1. InGaZnO4 in a low-density amorphous state at 5.24 g/cm³, O atom (neighbours Ga at 1.87 Å (which has 4 O), Zn at 2.08 Å (4 O), Zn at 2.13 Å (4 O), In at 2.19 Å (6 O)), pristine structure from quench run 2, 1 eV line broadening, absolute energy scale set by the measured peak of ZnO: LAK with a full core hole on r2SCAN geometries (remark: such values missed their lab check; a learned potential made the glass) onset of the O K-edge absorption (where the cross-section reaches 0.25 Mb) 532.24 eV, centroid of the O K-edge absorption (over 528 to 548 eV) 538.30 eV, peak energy of the O K-edge absorption (1st of 3 peaks) 534.2 eV, peak energy of the O K-edge absorption (2nd of 3 peaks) 536.4 eV, peak energy of the O K-edge absorption (3rd of 3 peaks) 538.7 eV
2. amorphous mixed oxide of indium, gallium and zinc in the atomic proportions 10:1:1, O atom (neighbours Ga at 1.85 Å (which has 4 O), In at 2.04 Å (5 O), In at 2.22 Å (5 O); 2.87 Å from the defect) at an O vacancy (charge +2; the missing O was bonded to 3 In; nearest metals In at 2.3 Å, In at 2.5 Å, In at 3.0 Å, In at 3.2 Å and In at 3.5 Å), broadening of 1 eV, energy axis shifted so the ZnO peak matches experiment: LAK with a full core hole on r2SCAN geometries (remark: such values missed their lab check; a learned potential made the glass) onset of the O K-edge absorption (where the cross-section reaches 0.25 Mb) 531.25 eV, centroid of the O K-edge absorption (over 528 to 548 eV) 538.30 eV, peak energy of the O K-edge absorption (1st of 3 peaks) 532.7 eV, peak energy of the O K-edge absorption (2nd of 3 peaks) 534.2 eV, peak energy of the O K-edge absorption (3rd of 3 peaks) 538.0 eV
3. amorphous mixed oxide of indium, gallium and zinc in the atomic proportions 2:1:1, O atom (neighbours In at 2.07 Å (which has 6 O), In at 2.11 Å (5 O), In at 2.12 Å (5 O)), pristine structure from quench run 4, 1 eV line broadening, absolute energy scale set by the measured peak of ZnO: r2SCAN with half a core hole (remark: such values missed their lab check; a learned potential made the glass) onset of the O K-edge absorption (where the cross-section reaches 0.25 Mb) 531.04 eV, centroid of the O K-edge absorption (over 528 to 548 eV) 538.45 eV, peak energy of the O K-edge absorption (1st of 4 peaks) 534.4 eV, peak energy of the O K-edge absorption (2nd of 4 peaks) 537.3 eV, peak energy of the O K-edge absorption (3rd of 4 peaks) 539.4 eV, peak energy of the O K-edge absorption (4th of 4 peaks) 544.4 eV
4. amorphous In-Ga oxide (In:Ga = 3:1), O atom (neighbours Ga at 1.83 Å (which has 4 O), In at 2.09 Å (5 O), In at 2.15 Å (5 O); 3.02 Å from the defect) at an O vacancy (charge 0; the missing O was bonded to 3 In and 1 Ga; nearest metals Ga at 1.5 Å, In at 1.8 Å, In at 2.4 Å, In at 3.3 Å and Ga at 3.3 Å), 1 eV broadening, energy scale calibrated to ZnO's measured peak: r2SCAN with half a core hole (remark: such values missed their lab check; a learned potential made the glass) onset of the O K-edge absorption (where the cross-section reaches 0.25 Mb) 531.30 eV, centroid of the O K-edge absorption (over 528 to 548 eV) 538.49 eV, peak energy of the O K-edge absorption (1st of 3 peaks) 534.1 eV, peak energy of the O K-edge absorption (2nd of 3 peaks) 537.2 eV, peak energy of the O K-edge absorption (3rd of 3 peaks) 544.6 eV
5. amorphous In-Ga-Zn oxide (In:Ga:Zn = 4:2:3), O atom (neighbours Zn at 2.00 Å (which has 4 O), In at 2.09 Å (5 O), In at 2.20 Å (5 O), In at 2.45 Å (6 O); 2.23 Å from the defect) at an O vacancy (charge +2; the missing O was bonded to 2 In, 1 Ga and 1 Zn; nearest metals Zn at 2.0 Å, In at 2.3 Å, In at 2.4 Å, Ga at 2.5 Å and Ga at 2.7 Å), 1 eV broadening, energy scale calibrated to ZnO's measured peak: r2SCAN with a full core hole (remark: such values missed their lab check; a learned potential made the glass) onset of the O K-edge absorption (where the cross-section reaches 0.25 Mb) 531.42 eV, centroid of the O K-edge absorption (over 528 to 548 eV) 538.11 eV, peak energy of the O K-edge absorption (1st of 3 peaks) 533.3 eV, peak energy of the O K-edge absorption (2nd of 3 peaks) 538.5 eV, peak energy of the O K-edge absorption (3rd of 3 peaks) 545.5 eV
6. amorphous mixed oxide of indium, gallium and zinc in the atomic proportions 4:1:1, O atom (neighbours In at 2.06 Å (which has 5 O), In at 2.13 Å (5 O), In at 2.21 Å (5 O), In at 2.45 Å (5 O); 2.4 Å from the defect) at an O vacancy (charge +2; the missing O was bonded to 2 In and 2 Ga; nearest metals Ga at 2.2 Å, In at 2.3 Å, In at 2.5 Å, Ga at 2.8 Å and Zn at 3.3 Å), broadening of 1 eV, energy axis shifted so the ZnO peak matches experiment: r2SCAN with half a core hole (remark: such values missed their lab check; a learned potential made the glass; includes a lasting rearrangement of the glass) onset of the O K-edge absorption (where the cross-section reaches 0.25 Mb) 531.28 eV, centroid of the O K-edge absorption (over 528 to 548 eV) 538.20 eV, peak energy of the O K-edge absorption (1st of 5 peaks) 533.3 eV, peak energy of the O K-edge absorption (2nd of 5 peaks) 535.7 eV, peak energy of the O K-edge absorption (3rd of 5 peaks) 538.8 eV, peak energy of the O K-edge absorption (4th of 5 peaks) 540.6 eV
7. indium zinc oxide (amorphous, 1 In per 3 Zn), O atom (neighbours Zn at 1.96 Å (which has 4 O), Zn at 1.98 Å (4 O), In at 2.06 Å (5 O), Zn at 2.34 Å (5 O)), pristine structure from quench run 4, 1 eV line broadening, absolute energy scale set by the measured peak of ZnO: r2SCAN with half a core hole (remark: such values missed their lab check; a learned potential made the glass) onset of the O K-edge absorption (where the cross-section reaches 0.25 Mb) 531.47 eV, centroid of the O K-edge absorption (over 528 to 548 eV) 538.46 eV, peak energy of the O K-edge absorption (1st of 2 peaks) 535.0 eV, peak energy of the O K-edge absorption (2nd of 2 peaks) 542.9 eV
8. amorphous mixed oxide of indium, gallium and zinc in the atomic proportions 3:1:2, O atom (neighbours Zn at 1.89 Å (which has 4 O), In at 2.06 Å (6 O), In at 2.11 Å (5 O)), pristine structure from quench run 1, 1 eV line broadening, absolute energy scale set by the measured peak of ZnO: r2SCAN with half a core hole (remark: such values missed their lab check; a learned potential made the glass) onset of the O K-edge absorption (where the cross-section reaches 0.25 Mb) 531.05 eV, centroid of the O K-edge absorption (over 528 to 548 eV) 538.72 eV, peak energy of the O K-edge absorption (1st of 2 peaks) 533.8 eV, peak energy of the O K-edge absorption (2nd of 2 peaks) 537.5 eV
9. amorphous mixed oxide of indium, gallium and zinc in the atomic proportions 1:2:1, O atom (neighbours Ga at 1.89 Å (which has 4 O), In at 2.22 Å (5 O), In at 2.23 Å (5 O), In at 2.44 Å (6 O); 1.75 Å from the defect) at an O vacancy (charge +2; the missing O was bonded to 2 In and 1 Ga; nearest metals Ga at 2.0 Å, In at 2.0 Å, In at 2.9 Å, In at 3.4 Å and Ga at 3.5 Å), broadening of 1 eV, energy axis shifted so the ZnO peak matches experiment: LAK with a full core hole on r2SCAN geometries (remark: such values missed their lab check; a learned potential made the glass; includes a lasting rearrangement of the glass) onset of the O K-edge absorption (where the cross-section reaches 0.25 Mb) 531.83 eV, centroid of the O K-edge absorption (over 528 to 548 eV) 538.15 eV, peak energy of the O K-edge absorption (1st of 3 peaks) 533.1 eV, peak energy of the O K-edge absorption (2nd of 3 peaks) 536.8 eV, peak energy of the O K-edge absorption (3rd of 3 peaks) 541.5 eV
10. amorphous mixed oxide of indium, gallium and zinc in the atomic proportions 1:3:6, O atom (neighbours Ga at 1.83 Å (which has 4 O), Zn at 1.94 Å (4 O), In at 2.18 Å (5 O)), pristine structure from quench run 3, 1 eV line broadening, absolute energy scale set by the measured peak of ZnO: r2SCAN with a full core hole (remark: such values missed their lab check; a learned potential made the glass) onset of the O K-edge absorption (where the cross-section reaches 0.25 Mb) 532.10 eV, centroid of the O K-edge absorption (over 528 to 548 eV) 538.18 eV, peak energy of the O K-edge absorption (1st of 3 peaks) 534.9 eV, peak energy of the O K-edge absorption (2nd of 3 peaks) 537.5 eV, peak energy of the O K-edge absorption (3rd of 3 peaks) 544.0 eV
11. non-crystalline In2O3, O atom (neighbours In at 2.12 Å (which has 4 O), In at 2.14 Å (5 O), In at 2.17 Å (6 O)), pristine structure from quench run 3, 1 eV line broadening, absolute energy scale set by the measured peak of ZnO: r2SCAN with half a core hole (remark: such values missed their lab check; a learned potential made the glass) onset of the O K-edge absorption (where the cross-section reaches 0.25 Mb) 530.93 eV, centroid of the O K-edge absorption (over 528 to 548 eV) 538.12 eV, peak energy of the O K-edge absorption (1st of 4 peaks) 532.9 eV, peak energy of the O K-edge absorption (2nd of 4 peaks) 536.4 eV, peak energy of the O K-edge absorption (3rd of 4 peaks) 538.6 eV, peak energy of the O K-edge absorption (4th of 4 peaks) 545.9 eV
12. non-crystalline Ga2O3, O atom (neighbours Ga at 1.90 Å (which has 4 O), Ga at 1.91 Å (4 O), Ga at 1.96 Å (5 O); 2.48 Å from the defect) at an O vacancy (charge +2; the missing O was bonded to 3 Ga; nearest metals Ga at 2.3 Å, Ga at 2.4 Å, Ga at 2.7 Å, Ga at 3.0 Å and Ga at 3.3 Å), broadening of 1 eV, energy axis shifted so the ZnO peak matches experiment: r2SCAN with a full core hole (remark: such values missed their lab check; a learned potential made the glass) onset of the O K-edge absorption (where the cross-section reaches 0.25 Mb) 532.56 eV, centroid of the O K-edge absorption (over 528 to 548 eV) 538.71 eV, peak energy of the O K-edge absorption (1st of 2 peaks) 533.7 eV, peak energy of the O K-edge absorption (2nd of 2 peaks) 540.3 eV
13. amorphous mixed oxide of indium, gallium and zinc in the atomic proportions 3:1:1, O atom (neighbours Ga at 1.87 Å (which has 4 O), Ga at 1.91 Å (4 O), In at 2.22 Å (6 O), In at 2.46 Å (6 O); 2.22 Å from the defect) at an O vacancy (charge +2; the missing O was bonded to 1 In and 2 Ga; nearest metals Ga at 2.0 Å, In at 2.1 Å, Ga at 2.3 Å, Zn at 2.7 Å and In at 3.4 Å), broadening of 1 eV, energy axis shifted so the ZnO peak matches experiment: LAK with a full core hole on r2SCAN geometries (remark: such values missed their lab check; a learned potential made the glass) onset of the O K-edge absorption (where the cross-section reaches 0.25 Mb) 532.66 eV, centroid of the O K-edge absorption (over 528 to 548 eV) 538.35 eV, peak energy of the O K-edge absorption (1st of 2 peaks) 535.0 eV, peak energy of the O K-edge absorption (2nd of 2 peaks) 538.7 eV
14. indium zinc oxide (amorphous, 1 In per 1 Zn), O atom (of a hydroxyl; neighbours In at 2.19 Å (which has 5 O), In at 2.48 Å (6 O), In at 2.56 Å (6 O); H at 0.969 Å; 0.97 Å from the defect) at interstitial H (charge +1; as a hydroxyl; nearest metals Zn at 2.3 Å, Zn at 2.5 Å, In at 2.6 Å, Zn at 2.9 Å and In at 2.9 Å), broadening of 1 eV, energy axis shifted so the ZnO peak matches experiment: r2SCAN with half a core hole (remark: such values missed their lab check; a learned potential made the glass) onset of the O K-edge absorption (where the cross-section reaches 0.25 Mb) 532.76 eV, centroid of the O K-edge absorption (over 528 to 548 eV) 539.21 eV, peak energy of the O K-edge absorption (1st of 3 peaks) 535.0 eV, peak energy of the O K-edge absorption (2nd of 3 peaks) 538.4 eV, peak energy of the O K-edge absorption (3rd of 3 peaks) 543.4 eV
15. amorphous In-Ga-Zn oxide (In:Ga:Zn = 2:2:1), O atom (neighbours Ga at 1.87 Å (which has 4 O), Ga at 1.87 Å (5 O), Ga at 1.90 Å (5 O)), defect-free, quenched sample 2, 1 eV broadening, energy scale calibrated to ZnO's measured peak: LAK with a full core hole on r2SCAN geometries (remark: such values missed their lab check; a learned potential made the glass) onset of the O K-edge absorption (where the cross-section reaches 0.25 Mb) 533.32 eV, centroid of the O K-edge absorption (over 528 to 548 eV) 538.58 eV, peak energy of the O K-edge absorption (1st of 2 peaks) 535.6 eV, peak energy of the O K-edge absorption (2nd of 2 peaks) 537.7 eV
16. amorphous mixed oxide of indium, gallium and zinc in the atomic proportions 2:1:2, O atom (neighbours Ga at 1.85 Å (which has 4 O), Ga at 1.87 Å (4 O), Zn at 2.09 Å (3 O); 3.16 Å from the defect) at an O vacancy (charge 0; the missing O was bonded to 1 In, 1 Ga and 2 Zn; nearest metals Zn at 1.6 Å, Ga at 1.8 Å, Zn at 1.8 Å, In at 2.9 Å and Zn at 3.4 Å), broadening of 1 eV, energy axis shifted so the ZnO peak matches experiment: LAK with a full core hole on r2SCAN geometries (remark: such values missed their lab check; a learned potential made the glass) onset of the O K-edge absorption (where the cross-section reaches 0.25 Mb) 532.43 eV, centroid of the O K-edge absorption (over 528 to 548 eV) 538.40 eV, peak energy of the O K-edge absorption (1st of 4 peaks) 534.0 eV, peak energy of the O K-edge absorption (2nd of 4 peaks) 536.6 eV, peak energy of the O K-edge absorption (3rd of 4 peaks) 538.5 eV, peak energy of the O K-edge absorption (4th of 4 peaks) 543.8 eV
17. amorphous mixed oxide of indium, gallium and zinc in the atomic proportions 5:1:6, mean spectrum of 32 random O atoms, defect-free, 1 eV broadening, energy axis calibrated against the measured ZnO peak: r2SCAN with a full core hole (remark: such values missed their lab check; a learned potential made the glass) onset of the O K-edge absorption (where the cross-section reaches 0.25 Mb) 531.66 eV, centroid of the O K-edge absorption (over 528 to 548 eV) 538.42 eV, peak energy of the O K-edge absorption (the only peak) 534.1 eV
18. amorphous In-Ga-Zn oxide (In:Ga:Zn = 1:3:2), O atom (neighbours Ga at 1.78 Å (which has 4 O), Zn at 1.87 Å (4 O), Zn at 1.96 Å (4 O)), defect-free, quenched sample 3, 1 eV broadening, energy scale calibrated to ZnO's measured peak: LAK with a full core hole on r2SCAN geometries (remark: such values missed their lab check; a learned potential made the glass) onset of the O K-edge absorption (where the cross-section reaches 0.25 Mb) 532.06 eV, centroid of the O K-edge absorption (over 528 to 548 eV) 538.63 eV, peak energy of the O K-edge absorption (1st of 3 peaks) 534.2 eV, peak energy of the O K-edge absorption (2nd of 3 peaks) 536.9 eV, peak energy of the O K-edge absorption (3rd of 3 peaks) 541.5 eV
19. amorphous In-Ga-Zn oxide (In:Ga:Zn = 1:1:4), O atom (neighbours Zn at 1.93 Å (which has 4 O), Zn at 1.96 Å (4 O), Zn at 1.97 Å (4 O), Zn at 2.03 Å (4 O)), defect-free, quenched sample 4, rearranged to a lower form, 1 eV broadening, energy scale calibrated to ZnO's measured peak: r2SCAN with half a core hole (remark: such values missed their lab check; a learned potential made the glass) onset of the O K-edge absorption (where the cross-section reaches 0.25 Mb) 532.07 eV, centroid of the O K-edge absorption (over 528 to 548 eV) 538.84 eV, peak energy of the O K-edge absorption (the only peak) 536.7 eV
20. indium gallium oxide (amorphous, 1 In per 1 Ga), O atom (neighbours Ga at 1.83 Å (which has 5 O), In at 2.05 Å (5 O), In at 2.12 Å (5 O)), pristine structure from quench run 4, 1 eV line broadening, absolute energy scale set by the measured peak of ZnO: r2SCAN with half a core hole (remark: such values missed their lab check; a learned potential made the glass) onset of the O K-edge absorption (where the cross-section reaches 0.25 Mb) 531.94 eV, centroid of the O K-edge absorption (over 528 to 548 eV) 538.87 eV, peak energy of the O K-edge absorption (the only peak) 538.0 eV